tetragonal CaSc₄Ni₅ [P4/mmm, #123] by DFT (r2SCAN) -> density of states within about 0.2 eV of the Fermi level 0.591 states/eV per atom
rhombohedral Hf₂ZnN(112̄0) slab [R3̄m, #166], slab thickness = 6.4 Å by r²SCAN+SOC -> work function 3.3 eV
orthorhombic Ca₂YAu₂AgIn₃ [Amm2, #38] by r²SCAN+SOC (remark: doubtful) -> density of states within about 0.2 eV of the Fermi level 0.480 states/eV per atom
orthorhombic Ce₂Si₇ [Cmmm, #65], Ga-for-Si substitution (4-fold site), substituted fraction x = 1/28 by hybrid DFT (HSE06) (remark: doubtful: it includes the strain energy of another functional's geometry) -> substitution energy 0.1 eV
tetragonal Ir₃CuZn₄(100) slab [I4/mmm, #139], slab thickness = 4.2 Å by DFT (r2SCAN) -> mean distance to the nearest neighbour 2.579 Å, distance between the film's outermost nuclei 2.749 Å, shortest distance between two atoms 2.553 Å
orthorhombic Zn₃S₂Te(100) slab [Imm2, #44], slab thickness = 9.9 Å by MS1 -> electron affinity 3.3 eV
Gd2S3-type Y₂O₃(001) slab [Pnma, #62], slab thickness = 19.2 Å by EV93 -> electron affinity 1.6 eV; vs experimental value: Y2O3 (Ia-3): electron affinity = 1.84 eV
trigonal InSb [P3m1, #156], Ca-for-In substitution, substituted fraction x = 1/18 by hybrid DFT (HSE06) -> theoretical widest gap near the Fermi level 0.336 eV, theoretical gap between filled and empty levels 0.000 eV; vs experimental value: undoped InSb (sphalerite, F-43m): band gap = 0.17 eV (300 K, direct)
tetragonal ScRuFe₂C [P4/mmm, #123], neutral vacant Ru site, 30-atom simulation cell by DFT (r2SCAN) -> mean outward shift of the defect site's first shell of neighbours -0.176 Å, largest shift of a host atom 0.283 Å
Ag2Al [Cm], neutral Ag vacancy (site 3 of 4), 36-atom cell, Al-rich by DFT (PBEsol) -> formation energy 0.8 eV
tetragonal KFeAs(100) slab [P4/nmm, #129], slab thickness = 3.8 Å by DFT (PBEsol) -> density of states within about 0.2 eV of the Fermi level 0.628 states/eV per atom, largest spin moment on one atom 1.827 μB
La4Sb3O4 [C2], neutral La vacancy (site 3 of 3), 33-atom cell by DFT (PBEsol) -> density of states within about 0.4 eV of the Fermi level 0.259 states/eV per atom
tetragonal HfAuN(100) slab [I4/mmm, #139], slab thickness = 3.9 Å by optB88-vdW -> theoretical band gap 0.9 eV
hexagonal Ni₂AuIn(101̄0) slab [P6mm, #183], slab thickness = 5.8 Å by DFT (r2SCAN) (remark: doubtful) -> density of states within about 0.2 eV of the Fermi level 0.727 states/eV per atom
orthorhombic V₂Ru₂Ga [Cmcm, #63] by MACE-MPA-0 (machine-learned potential) -> volume 14 Å³/atom
MoCoPt14 [P4/mmm] by BLYP -> density of states within about 0.4 eV of the Fermi level 1.234 states/eV per atom, spin polarisation near the Fermi level -10.66 %, largest spin moment on one atom 2.026 μB
V3Cr2 [I4/mmm], (001) surface, 14.5 Å film by BEEF-vdW -> density of states within about 0.2 eV of the Fermi level 1.153 states/eV per atom
KH2MnPO5 [Pmn21], (100) surface, 11.3 Å film by DFT (PBEsol) (remark: not the ground state) -> net magnetic moment 0.5 μB/atom
WMoSSe3 [P21/m] by TM -> hole mass (harmonic mean over directions) 0.950 m_e
trigonal In₂Ga₄As₃Sb₃ [P31m, #157] by DFT (PBEsol) -> elastic constant C44 23.93 GPa, Poisson's ratio (Hill average) 0.272, Vickers hardness (empirical estimate) 4.476 GPa, longitudinal speed of sound in a polycrystal 4.127 km/s, transverse speed of sound in a polycrystal 2.309 km/s, elastic Debye temperature 254.0 K
FeGe2, (100) film, about 9 Å thick, with Si for the outermost Ge by hybrid DFT (HSE06) (remark: doubtful) -> work function 4.8 eV
tetragonal PbO, Cr-for-Pb substitution, substituted fraction x = 1/16 by DD-r²SCANH (remark: doubtful: differences from other cells or methods may come from unequal k-meshes, smearings or other settings) -> largest spin moment on one atom 3.125 μB
Nb2RuAl3 [P63/mmc], (10-10) surface, 13.4 Å film by optB88-vdW -> work function 4.0 eV
monoclinic HfPt₃S₃Se₅ [Cm, #8], neutral vacant S site (site 3 of 3), 24-atom simulation cell by rVV10 (remark: doubtful: it relaxed to a cell whose proportions differ from the given one's by over 8%) -> density of states within about 0.4 eV of the Fermi level 0.242 states/eV per atom